Calculated properties

Calculations on FeCp2 adsorbed on hydroxylated α-Al2O3(0001), with 15.3 bridging OH per nm² (coverage 0.73 per nm², intact) with r2SCAN+rVV10 yield a shortest non-bonded adsorbate H to surface O distance of 2.23 Å and a largest change in iron-carbon bond length on adsorption of 0.020 Å.

Calculations on C$_2$H$_4$ on CH$_3$-passivated amorphous SiO$_2$ with 4.1 Si-bound CH$_3$ groups per square nanometre (molecularly adsorbed at 0.69 per nm²) with r2SCAN+rVV10 (remark: one small patch, and a learned potential made the glass; at best metastable, as a reacted form is lower in r2SCAN+rVV10) yield a shortest non-bonded adsorbate H to surface O distance of 2.78 Å, a largest change in carbon-hydrogen bond length on adsorption of 0.002 Å and a largest change in C–C bond distance upon adsorption of 0.001 Å.